Hg$_{2}$SeTe (R3m), (11$\bar{2}$0) surface, 9.0 Å thick film | DFT (PBEsol) | surface energy γ 0.15 J/m2
SnHf, (11-20) film, around 8 Å in thickness | DFT (PBE) | average DOS within approximately ±0.2 eV of the Fermi level 0.516 states/eV per atom
TaSTe (F$\bar{4}$3m), (001) surface, 16.0 Å thick film | DFT-LDA | average DOS within approximately ±0.2 eV of the Fermi level 0.501 states/eV per atom
WMo$_{2}$S$_{3}$Se$_{3}$, sheet | r2SCAN meta-GGA (remark: doubtful: it includes the strain energy of another functional's geometry) | mixing enthalpy ΔH$_{mix}$ with respect to WSSe and MoSSe in the same 2D structure -1.950 meV per atom